DFT results

[LAK with a full core hole on r²SCAN geometries] a-InGaZnO₄ (low density, 5.24 g/cc), O atom (neighbours Ga at 1.85 Å (which has 4 O), In at 2.07 Å (5 O), Zn at 2.07 Å (5 O)), pristine, quenched model 2, 1 eV broadening, energies calibrated against the measured ZnO peak (remark: not checked against measurements; a learned potential made the glass): σ_abs at the only O K-edge peak = 1.06 Mb